Simulation summary

Within DFT (PBEsol), Mo substituting for Y in fergusonite YNbO4 (C2/c) (1 in 4) is found to have a substitution energy E_sub of 7.55 eV.
Within DFT (PBEsol), tin substituting for indium (site 2 of 2) in Mg12PtIn3 (P4/mmm) (site fraction 1/6) is found to have a density of electronic states g(E) within roughly 0.4 eV on either side of the Fermi level of 0.410 states/eV per atom.
the Sr2MgRhO6(100) surface (I4/m) (8.3 Å thick film) was studied in DFT (PBEsol) (remark: not the ground state; doubtful), where its specific surface energy equals 1.24 J m-2.
the NbW2Si6(110) surface (I4/mmm) (9.1 Å thick film) was studied in r2SCAN meta-GGA, where its density of electronic states g(E) within roughly 0.2 eV on either side of the Fermi level equals 0.493 states/eV per atom.
Within HSE06 hybrid DFT, silicon substituting for boron (site 5 of 5) in kurgantaite SrCaH2B5O10Cl (site fraction 1/10) (remark: doubtful: a hybrid seldom loses a moment, so this one has probably kept a false state from its start) is found to have a theoretical widest band gap in the vicinity of the Fermi level of 4.891 eV, a theoretical occupied-unoccupied gap of 0.000 eV, a total spin magnetic moment of the cell of 0.000 μB and a maximum local spin moment of 0.000 μB.
the CaO2(001) surface (Immm) (13.7 Å thick film) was studied in DFT-LDA, where its E_vac − E_VBM equals 4.14 eV.
Within DFT-LDA, a neutral La interstitial in La5Ag2In (I4/mcm) (32-atom cell) is found to have a density of electronic states g(E) within roughly 0.4 eV on either side of the Fermi level of 1.197 states/eV per atom.
IrCu (P4/nmm) was studied in PET-OMat-S (machine-learned potential), where its V/N equals 13.3 A^3/atom.